DFT results

Q: What does PBEsol (partly with r2SCAN force constants) + T-matrix and Boltzmann transport give for La on Ga's site in α-Ga2O3 (R-3c) (neutral, La relaxed off the site, 1e20 defects/cm³, averaged over directions) (remark: the same calculation in r2SCAN missed its lab check; the change in the bonds probably reaches beyond the atoms calculated)?
A: The lattice thermal conductivity at 200 K is 19.5 W/(m K), the lattice thermal conductivity at 400 K is 9.44 W/(m K) and the lattice thermal conductivity at 600 K is 6.44 W/(m K).

Task: estimate the PBEsol (partly with r2SCAN force constants) + T-matrix and Boltzmann transport result for an iridium substitutional on aluminum (IrAl) in w-AlN (charge state -1, 3 unpaired electrons, free-carrier scattering neglected, defect concentration 1 × 10²⁰ cm⁻³, directionally averaged) (remark: the same calculation in r2SCAN missed its lab check on dopants that give free carriers; the defect's scattering is probably a little low; leaves out scattering by the defect's spin or reorientation).
Answer: lattice thermal conductivity at 200 K 121 W/(m K), lattice thermal conductivity at 400 K 86.2 W/(m K) and lattice thermal conductivity at 600 K 65.3 W/(m K)

Q: What does r2SCAN + T-matrix and Boltzmann transport give for Sn on As's site in zinc-blende InAs (F-43m) (charge +1, 2 unpaired electrons, no free-carrier scattering, 1e20 defects/cm³) (remark: this method missed its lab check on dopants that give free carriers; the defect's scattering is probably a little low; leaves out scattering by the defect's spin or reorientation; rough, as its electronic state depends on the k-points; the host's gap nearly or wholly closes in this functional; sensitive to a small gap between the defect's levels)?
A: The lattice thermal conductivity at 200 K is 16.5 W/(m K), the lattice thermal conductivity at 400 K is 9.43 W/(m K) and the lattice thermal conductivity at 600 K is 6.58 W/(m K).

Q: What does HSE06 (partly with r2SCAN force constants) + T-matrix and Boltzmann transport give for hydrogen in an interstitial position (H$_\text{i}$) in zincblende ZnTe (charge state -1, free-carrier scattering neglected, defect concentration 1 × 10²⁰ cm⁻³) (remark: the same calculation in r2SCAN missed its lab check on dopants that give free carriers; the defect's scattering is probably a little low; rough, as an atom is too loosely held to be harmonic)?
A: The lattice thermal conductivity at 200 K is 8.79 W/(m K), the lattice thermal conductivity at 400 K is 5.56 W/(m K) and the lattice thermal conductivity at 600 K is 4.03 W/(m K).